First-principles data

With HSE06 ΔSCF on r2SCAN geometries, we obtain for a Ga atom (with a share of the trapped electrons; neighbours O at 1.81, 1.84, 1.84 and 1.93 Å; nearest metal In at 3.00 Å; 2.29 Å from the defect) at an O vacancy (charge 0; the missing O was bonded to 1 In, 1 Ga and 2 Zn; nearest metals In at 1.6 Å, Zn at 1.8 Å, Ga at 2.3 Å, Zn at 2.8 Å and Ga at 3.4 Å) in a-InGaZnO4 model prepared by cooling at 270 K/ps (remark: not checked against measurements; a learned potential made the glass) a core-level Ga 2p binding-energy shift (relative to its element's mean in the defect-free film) of -0.03 eV.

Calculations on a Ga atom (neighbours O at 1.83, 1.86 and 1.87 Å; H at 1.55 Å; nearest metal Ga at 3.04 Å; 1.55 Å from the defect) at an O vacancy holding one H (charge -1; as H on metal; the missing O was bonded to 3 Ga; nearest metals Ga at 1.3 Å, Ga at 1.6 Å, Ga at 2.6 Å, Ga at 3.5 Å and Ga at 3.5 Å) in a-Ga2O3 with r2SCAN ΔSCF (remark: not checked against measurements; a learned potential made the glass; metals trap two of the electrons, and in HSE06 such forms are almost never as stable as charge +1; without the cell's charged background, about 0.2 eV higher per unit of positive charge) yield a core-level Ga 2p binding-energy shift (relative to its element's mean in the defect-free film) of -0.05 eV.